DFT results

4H-SiC (P63mc), W on Si's site, 4H polytype, quasi-cubic (k) Si site, neutral, 2 unpaired electrons, 1e20 defects/cm³; HSE06 (partly with r2SCAN force constants) + T-matrix and Boltzmann transport (remark: the same calculation in r2SCAN missed its lab check; leaves out scattering by the defect's spin or reorientation; from a small supercell, whose images affect the defect strongly); average inverse phonon lifetime due to defects at 2 THz: 9.6 ns⁻¹; average inverse phonon lifetime due to defects at 3 THz: 210 ns⁻¹; average inverse phonon lifetime due to defects at 4 THz: 320 ns⁻¹; average inverse phonon lifetime due to defects at 6 THz: 61 ns⁻¹; average inverse phonon lifetime due to defects at 8 THz: 70 ns⁻¹; average inverse phonon lifetime due to defects at 12 THz: 80 ns⁻¹
beta-Ga2O3, Co dopant on a Ga site, octahedral Ga site, neutral, 1e20 defects/cm³; r2SCAN + T-matrix and Boltzmann transport (remark: this method missed its lab check); average inverse phonon lifetime due to defects at 1.5 THz: 0.31 ns⁻¹; average inverse phonon lifetime due to defects at 2 THz: 1.1 ns⁻¹; average inverse phonon lifetime due to defects at 3 THz: 4.4 ns⁻¹; average inverse phonon lifetime due to defects at 4 THz: 21 ns⁻¹; average inverse phonon lifetime due to defects at 6 THz: 49 ns⁻¹